r2SCAN+rVV10//rev-vdW-DF2 run on decomposition of adsorbed W(C6H6)2 to adsorbed W(C6H6) and adsorbed C6H6 on the W(110) surface (remark: the same calculation in rev-vdW-DF2 missed its lab check; the path may rise further; only an estimate, as no saddle converged) finished: Ea from the adsorbed reactant = 0.85 eV, apparent activation energy relative to the gas-phase reactant = -1.36 eV
PBEsol on r2SCAN geometries run on H-terminated Si(110) (one H per surface Si) after addition of 2.4 HF per nm², recoil ejection of H from the surface, momentum imparted along the outward normal to H lying 0.70 Å below the uppermost atom and held to the surface by 1 H-Si bond, 1.25 nm² surface cell at 0 K (remark: the same calculation in r2SCAN missed its lab check on differences between elements' cohesive energies) finished: ΔE for removal of neutral H to infinity (all atoms frozen) = 3.65 eV
PBEsol on HSE06 geometries run on wurtzite aluminium nitride, Zr_Al–N_i, charge -1, spin 1/2, about C1 symmetry, nucleus: Al with 5 N at 1.89 to 1.97 Å, 1.89 Å from the atom with the most spin (remark: this charge is never the stable one) finished: ²⁷Al quadrupolar coupling constant = 4.33 MHz, spin density integrated over the atom's Voronoi cell = 0.003 electrons
hybrid DFT (HSE06) run on dangling orbital on indium coordinated by two P and one O in the vicinity of the interface that Al2O3 forms with the In-terminated (001) surface of InP, 0.5 Å into the InP from interface 1, the upper cation-terminated (001) face of InP against Al2O3, total charge 0, reaction: In• + H2 → In-H + H (remark: one path at one site in one model; not checked against measurements) finished: ΔE_rxn (separated reactants → separated products) = 1.77 eV
DFT (PBEsol) run on α-cristobalite SiO2(101) with 4.9 single silanols per nm², band of the skeletal bend at O bonded to C and Ru (mixed with the skeletal bend at Ru bonded to four O; one mode per cell) at the reacting site after the step O-Ru(C5H5)* + HCOOH → O-Ru(O2CH)* + CpH (earlier: RuCp2 binds at O-H and loses Cp as CpH), 1.6 nm² cell (remark: such values missed their lab check in r2SCAN+rVV10; the product may have lower forms) finished: harmonic vibrational wavenumber ν̃ = 773 cm^-1
r2SCAN molecular dynamics run on clean Ru(0001) surface, one impact of a neutral 5 eV Cl atom, perpendicular incidence, nominal impact point 0.1 Å from the topmost Ru, incidence axis 0.10 Å from Ru in the top layer and 1.48 Å from Ru 2.0 Å below that layer, Ts = 0 K, depth zero at the host's topmost atom and increasing into the bulk (remark: one trajectory, not a mean) finished: net potential-energy increase ΔEp after 1.3 fs = -1.75 eV, net potential-energy increase ΔEp after 11.4 fs = -2.84 eV, net potential-energy increase ΔEp after 20.8 fs = -3.22 eV, net potential-energy increase ΔEp after 32.2 fs = 3.17 eV, net potential-energy increase ΔEp after 38.4 fs = -1.20 eV, net potential-energy increase ΔEp after 55.9 fs = 0.71 eV
r2SCAN+rVV10 run on H-terminated 4H-SiC(0001) (one H per top Si) with 6.1 H per nm² replaced by I, surface area of 0.98 nm² per cell (remark: on the hexagonally stacked one of this polytype's two terraces) finished: avg. Bader partial charge prior to modification, surface Si binding 1 added I = 2.87 e, mean net atomic charge (Bader) after modification, surface Si with 1 added I neighbors = 2.70 e, mean Si–C back-bond length before modification, for back bonds that stay intact, surface Si bonded to 1 of the added I = 1.879 Å, mean bond distance from surface Si carrying 1 added I to its back-bonded C neighbors, intact bonds, after modification = 1.880 Å
DFT (r2SCAN) run on tantalum monoarsenide [No. 109], unsupported 0.59-nm-thick nanosheet with (001) faces, made, asymmetric slab of 4 atomic layers, ordered H adlayer (8.4 atoms/nm²) on the Ta-terminated top surface, 300 K, transport along the higher-conductivity in-plane <100> direction (remark: not checked against measurements; magnetic here, unlike the bulk, perhaps spuriously; functionals differ widely on its moments) finished: G_ball/W (ΔEF = -0.2 eV) = 3.53 G₀/nm, G_ball/W (ΔEF = -0.1 eV) = 3.08 G₀/nm, G_ball/W (ΔEF = +0.1 eV) = 2.89 G₀/nm, G_ball/W (ΔEF = +0.2 eV) = 3.38 G₀/nm
HSE06 on r2SCAN geometries run on a-InGaZnO4, O atom (bonded to 1 Ga and 2 Zn; 2.97 Å from the defect) at an O vacancy (charge +2; the missing O was bonded to 4 Zn; nearest metals Zn at 2.3 Å, Zn at 2.4 Å, Zn at 2.4 Å, Zn at 3.3 Å and Zn at 3.4 Å) (remark: such values missed their lab check; a learned potential made the glass) finished: nuclear quadrupole coupling constant C_Q of ¹⁷O = 4.84 MHz
hybrid DFT (HSE06) run on zinc-blende Si0.5Ge0.5, Sn_Ge–V_Si, an ordered alloy, charge -1, spin 1/2, about Cs symmetry, nucleus: Si with 3 Ge at 2.39 to 2.45 Å and 1 Sn at 2.73 Å, 4.29 Å from the atom with the most spin, mean of 2 alike (remark: sensitive to the k-mesh) finished: spin density integrated over the atom's Voronoi cell = 0.086 electrons, atomic s spin population ρs (PAW sphere) = 0.009 electrons, Np↑ − Np↓ in the atom's PAW sphere = 0.033 electrons
ωB97M-V/SMD//B3LYP-D4 run on second intermediate in the aqueous cleavage of the Zr-N bond of ZrF3-NH2 (a cluster model of the oxidised surface of a nitride of Zr) by HF2⁻, 3 further explicit waters, etchant at 1 mol/L, a path on which the metal first binds the new group; at this point: with the bond whole and a new group other than water on the metal finished: bond order (Wiberg) of the Zr–N linkage to the departing fragment = 0.34, intrinsic atomic orbital partial charge on the central zirconium atom = 1.89 e, IAO charge on the leaving N = -0.81 e
harmonic transition-state theory on optB88-vdW//rev-vdW-DF2 run on reaction Ir(cyclo[CCH2CH2CHCHCH2CH2CH])(MeCp)* → Ir(MeCp)* + cyclo[CCH2CH2CHCHCH2CH2CH]* on Ir(111) precovered with 3.7 N per nm², in-plane cell area 1.61 nm² (remark: the same calculation in rev-vdW-DF2 missed its lab check on clean surfaces' barriers; DFT didn't follow the whole path) finished: log10 of the site-normalized backward rate constant in s⁻¹ at unit coverages, 300 °C = -5.8
r2SCAN+rVV10 on r2SCAN geometries run on fluorinated (-111) facet of m-ZrO2 carrying 18.0 F per nm², recoil ejection of ZrF from the surface, collective outward-normal kick to ZrF including bridging ligands, 3 Zr-O, 3 Zr-F and 1 F-Zr surface bonds, Zr 2.30 Å below the highest atom, 1.33 nm² cell, 0 K (remark: not checked against measurements) finished: neutral ZrF removal energy at frozen geometry = 19.08 eV
PBE0-D3(BJ)/SMD//B3LYP-D4 run on the aqueous cleavage of the Ge-Ge bond of GeH2(OH)-GeH3 (a cluster model of germanium) by HF with H3O⁺, 3 further explicit waters, etchant at 1 mol/L, its parts already together, direct path with no adduct (remark: this method missed its lab check; the change with temperature is unreliable; ωB97M-V's barriers for Ge and SiGe are far above those from measured etch rates) finished: log10 of the Eyring rate constant per bond (s⁻¹) at 80 °C and 1 M preassociated etchant = -11.6
DFT (r2SCAN) run on monoclinic HfO2 [P21/c], N on O's site next to Ta on Hf's site, in its lowest form at each charge (remark: the pair may not be bound; not checked against measurements) finished: charge-state +3 relaxation volume, Fermi level pinned to the valence band edge = 0.0 Å3, trace of the relaxation volume tensor for q = +3, EF at the CBM = 2.7 Å3
HSE06 on r2SCAN geometries run on non-crystalline Ga-Zn oxide of metal composition Ga:Zn = 1:5, Zn atom (bonded to 4 O at 1.91 to 2.16 Å) (the lower in coupling of 2 such), no defects, quench #6 (remark: such values missed their lab check; a learned potential made the glass) finished: C_Q(⁶⁷Zn) = -34.6 MHz